First-principles data

trigonal MoTa4S8 (P-3m1) by r2SCAN+rVV10 -> molybdenum electric field gradient (V_zz) -2.55 ×10²¹ V/m², EFG asymmetry (Mo) 0.00, magnitude of the Mo quadrupole coupling constant 1.35 MHz, highest zero-field quadrupole resonance frequency of the Mo nuclei 0.406 MHz
La3ScAu2 (Ibam) by r2SCAN -> scandium electric field gradient (V_zz) -2.00 ×10²¹ V/m², EFG asymmetry (Sc) 0.28, magnitude of the Sc quadrupole coupling constant 10.6 MHz, highest zero-field quadrupole resonance frequency of the Sc nuclei 2.26 MHz
tetragonal In4Ni15Si (P4/mmm) by r2SCAN -> silicon electric field gradient (V_zz) -0.22 ×10²¹ V/m², EFG asymmetry (Si) 0.00
hexagonal TiHfSbP (P63mc) by r2SCAN -> phosphorus electric field gradient (V_zz) 0.60 ×10²¹ V/m², EFG asymmetry (P) 0.00
trigonal HfNaRbCl6 (P-31c) by r2SCAN+rVV10 -> rubidium electric field gradient (V_zz) -1.03 ×10²¹ V/m², EFG asymmetry (Rb) 0.00, magnitude of the Rb quadrupole coupling constant 3.31 MHz, highest zero-field quadrupole resonance frequency of the Rb nuclei 1.66 MHz, sodium electric field gradient (V_zz) 0.22 ×10²¹ V/m², EFG asymmetry (Na) 0.00
monoclinic RhCo3Cs2F12 (C2/m) by r2SCAN+U -> cesium electric field gradient (V_zz) 0.77 ×10²¹ V/m², EFG asymmetry (Cs) 0.05, magnitude of the Cs quadrupole coupling constant 0.064 MHz, highest zero-field quadrupole resonance frequency of the Cs nuclei 0.014 MHz, rhodium electric field gradient (V_zz) -3.16 ×10²¹ V/m², EFG asymmetry (Rh) 0.39
rhombohedral Zn15Ag2Ca2 (R-3m) by r2SCAN -> calcium electric field gradient (V_zz) -0.05 ×10²¹ V/m², EFG asymmetry (Ca) 0.00, magnitude of the Ca quadrupole coupling constant 0.047 MHz, highest zero-field quadrupole resonance frequency of the Ca nuclei 0.010 MHz, silver electric field gradient (V_zz) 5.76 ×10²¹ V/m², EFG asymmetry (Ag) 0.00
hexagonal Bi2Ti7 (P-62m) by r2SCAN -> bismuth electric field gradient (V_zz) 12.7 ×10²¹ V/m², EFG asymmetry (Bi) 0.08, magnitude of the Bi quadrupole coupling constant 130 MHz, highest zero-field quadrupole resonance frequency of the Bi nuclei 21.6 MHz
trigonal AgCsB2Cl8 (P-3) by r2SCAN+rVV10 -> cesium electric field gradient (V_zz) 3.48 ×10²¹ V/m², EFG asymmetry (Cs) 0.00, magnitude of the Cs quadrupole coupling constant 0.289 MHz, highest zero-field quadrupole resonance frequency of the Cs nuclei 0.062 MHz, silver electric field gradient (V_zz) -0.48 ×10²¹ V/m², EFG asymmetry (Ag) 0.00
tetragonal VNbB (I4/mmm) by r2SCAN -> niobium electric field gradient (V_zz) -3.92 ×10²¹ V/m², EFG asymmetry (Nb) 0.00, magnitude of the Nb quadrupole coupling constant 30.3 MHz, highest zero-field quadrupole resonance frequency of the Nb nuclei 5.05 MHz, vanadium electric field gradient (V_zz) -3.04 ×10²¹ V/m², EFG asymmetry (V) 0.66
monoclinic ScAgBaS3 (P21/m) by r2SCAN -> scandium electric field gradient (V_zz) -1.81 ×10²¹ V/m², EFG asymmetry (Sc) 0.85, magnitude of the Sc quadrupole coupling constant 9.62 MHz, highest zero-field quadrupole resonance frequency of the Sc nuclei 1.90 MHz
hexagonal Sc4C2BiS (P-6m2) by r2SCAN -> carbon electric field gradient (V_zz) 0.43 ×10²¹ V/m², EFG asymmetry (C) 0.00, bismuth electric field gradient (V_zz) -79.9 ×10²¹ V/m², EFG asymmetry (Bi) 0.00, magnitude of the Bi quadrupole coupling constant 816 MHz, highest zero-field quadrupole resonance frequency of the Bi nuclei 136 MHz
tetragonal Bi2YbCaK2 (P-4m2) by r2SCAN+rVV10 -> potassium electric field gradient (V_zz) -0.182 ×10²¹ V/m², EFG asymmetry (K) 0.50, magnitude of the K quadrupole coupling constant 0.265 MHz, highest zero-field quadrupole resonance frequency of the K nuclei 0.138 MHz, calcium electric field gradient (V_zz) 1.17 ×10²¹ V/m², EFG asymmetry (Ca) 0.00
orthorhombic CaReO4Cl·2H2O (Cmcm) by r2SCAN -> chlorine electric field gradient (V_zz) -3.27 ×10²¹ V/m², EFG asymmetry (Cl) 0.57, magnitude of the Cl quadrupole coupling constant 6.45 MHz, highest zero-field quadrupole resonance frequency of the Cl nuclei 3.40 MHz
monoclinic C4H7NO4 (P21) by r2SCAN+rVV10 -> nitrogen electric field gradient (V_zz) 2.75 ×10²¹ V/m², EFG asymmetry (N) 0.16, magnitude of the N quadrupole coupling constant 1.36 MHz, highest zero-field quadrupole resonance frequency of the N nuclei 1.07 MHz
C9H9CuNO2S (P-1) by r2SCAN+rVV10 -> nitrogen electric field gradient (V_zz) 9.56 ×10²¹ V/m², EFG asymmetry (N) 0.46, magnitude of the N quadrupole coupling constant 4.72 MHz, highest zero-field quadrupole resonance frequency of the N nuclei 4.09 MHz, copper electric field gradient (V_zz) -5.19 ×10²¹ V/m², EFG asymmetry (Cu) 0.45
rhombohedral AlAg2Ca (R-3m) by r2SCAN -> aluminum electric field gradient (V_zz) 2.94 ×10²¹ V/m², EFG asymmetry (Al) 0.00, magnitude of the Al quadrupole coupling constant 10.4 MHz, highest zero-field quadrupole resonance frequency of the Al nuclei 3.13 MHz
trigonal TaTi3Ge2C2 (P3m1) by r2SCAN -> tantalum electric field gradient (V_zz) 2.91 ×10²¹ V/m², EFG asymmetry (Ta) 0.00, magnitude of the Ta quadrupole coupling constant 223 MHz, highest zero-field quadrupole resonance frequency of the Ta nuclei 47.8 MHz
ScZrSe3 (C2/m) by r2SCAN -> scandium electric field gradient (V_zz) 1.04 ×10²¹ V/m², EFG asymmetry (Sc) 0.76, magnitude of the Sc quadrupole coupling constant 5.52 MHz, highest zero-field quadrupole resonance frequency of the Sc nuclei 1.11 MHz, zirconium electric field gradient (V_zz) 3.03 ×10²¹ V/m², EFG asymmetry (Zr) 0.28
tetragonal Sn2Au2Ba (I4/mmm) by r2SCAN -> barium electric field gradient (V_zz) -1.28 ×10²¹ V/m², EFG asymmetry (Ba) 0.00, magnitude of the Ba quadrupole coupling constant 7.28 MHz, highest zero-field quadrupole resonance frequency of the Ba nuclei 3.64 MHz, tin electric field gradient (V_zz) 8.37 ×10²¹ V/m², EFG asymmetry (Sn) 0.00
orthorhombic PtMgSi (Pnma) by r2SCAN -> magnesium electric field gradient (V_zz) -0.63 ×10²¹ V/m², EFG asymmetry (Mg) 0.17, magnitude of the Mg quadrupole coupling constant 3.01 MHz, highest zero-field quadrupole resonance frequency of the Mg nuclei 0.898 MHz, silicon electric field gradient (V_zz) 3.13 ×10²¹ V/m², EFG asymmetry (Si) 0.09
orthorhombic NiZr4N2 (Cmcm) by r2SCAN -> nickel electric field gradient (V_zz) -4.87 ×10²¹ V/m², EFG asymmetry (Ni) 0.94, magnitude of the Ni quadrupole coupling constant 19.1 MHz, highest zero-field quadrupole resonance frequency of the Ni nuclei 10.9 MHz, nitrogen electric field gradient (V_zz) -0.27 ×10²¹ V/m², EFG asymmetry (N) 0.13
orthorhombic ScZnKS3 (Cmcm) by r2SCAN -> potassium electric field gradient (V_zz) 0.78 ×10²¹ V/m², EFG asymmetry (K) 0.49, magnitude of the K quadrupole coupling constant 1.14 MHz, highest zero-field quadrupole resonance frequency of the K nuclei 0.594 MHz, zinc electric field gradient (V_zz) -3.44 ×10²¹ V/m², EFG asymmetry (Zn) 0.21
rhombohedral SrLi4P2 (R-3m) by r2SCAN -> strontium electric field gradient (V_zz) -2.29 ×10²¹ V/m², EFG asymmetry (Sr) 0.00, magnitude of the Sr quadrupole coupling constant 16.9 MHz, highest zero-field quadrupole resonance frequency of the Sr nuclei 2.82 MHz, phosphorus electric field gradient (V_zz) 1.28 ×10²¹ V/m², EFG asymmetry (P) 0.00